Computed values

Compound	Case	Theory	Remark	Solute-to-nearest-Cu distance for the Ag solute [Å]	net atomic charge of the Ag solute (Bader) [e]	V_Voronoi of the Ag solute [Å³]
Ag at the Cu/α-Al2O3 coincidence phase boundary, (111) plane of Cu against the O-terminated (0001) plane of α-Al2O3	most stable site, one solute atom per 0.72 nm², matched at 13:4 surface cells, rotated by 13.9°, Al2O3 strained by -4.2% and -4.2%	DFT-r2SCAN	an idealized interface, with no sites tried inside the Al2O3; the host has moments that may be an artifact	2.42	-0.13	12.9